Computed values

r2SCAN+rVV10 predicts that C6H4ClN3O4 (space group P21) has an electrons per atom (filled shells, N 2p) of 2.5, a band centre from the valence band top (filled shells, N 2p) of -6.98 eV, an electrons per atom (filled shells, Cl 3p) of 5.0 and a band centre from the valence band top (filled shells, Cl 3p) of -3.12 eV.
r2SCAN gives LaYCuSi3 (space group Fmmm) a states at the Fermi level per eV per atom of its element (La 5d) of 0.61, a states at the Fermi level per eV per atom of its element (La 4f) of 0.051, a states at the Fermi level per eV per atom of its element (Y 4d) of 0.55, a states at the Fermi level per eV per atom of its element (Cu 3d) of 0.066 and a states at the Fermi level per eV per atom of its element (Si 3p) of 0.095.